First-principles data

Within DFT-r2SCAN, a Ga atom (neighbours O at 1.85, 1.87, 1.89 and 1.95 Å; nearest metal Zn at 3.12 Å; 3.78 Å from the defect) at an O vacancy (charge +2; the missing O was bonded to 3 In and 1 Ga; nearest metals In at 2.2 Å, Ga at 2.2 Å, In at 2.4 Å, In at 2.9 Å and Zn at 3.5 Å) in amorphous InGaZnO4 (remark: such values missed their lab check; a learned potential made the glass) is found to have a ⁷¹Ga quadrupole coupling constant (C_Q) of 18.4 MHz and an EFG asymmetry parameter η of 0.49.